Simulation summary

α-cristobalite SiO2(101) surface with a single-silanol density of 4.9 nm⁻², reaction O-Co(C5H5)* + H2O2 → O-Co(OOH)* + CpH (co-reactant's ligand exchange; following O-H* + CoCp2 → O-Co(C5H5)* + CpH; the grafted Co is bonded to one O and one OH of the surface), A = 1.63 nm² per surface cell / transition-state theory on HSE06-D3(BJ)//r²SCAN+rVV10 (remark: r2SCAN+rVV10 missed its lab check on barriers; a lower path may exist; a spin crossing wasn't calculated; the products lie above the transition state; the reference surface isn't in its lowest form; the reference surface relaxed to a lower form; the surface rearranged as it relaxed) / log10 of the rate in s⁻¹ per unoccupied site for gas-phase reactant at 1 Torr crossing the barrier at 100 °C: 0.4 / log10 of the rate in s⁻¹ per unoccupied site for gas-phase reactant at 1 Torr crossing the barrier at 200 °C: 0.6 / log10 of the rate in s⁻¹ per unoccupied site for gas-phase reactant at 1 Torr crossing the barrier at 300 °C: 0.7 / log10 of the rate in s⁻¹ per unoccupied site for gas-phase reactant at 1 Torr crossing the barrier at 400 °C: 0.8 / log10 of the surface reaction rate constant in s⁻¹, starting from the adsorbed state, at 100 °C: 7.3 / log10 of the surface reaction rate constant in s⁻¹, starting from the adsorbed state, at 200 °C: 8.6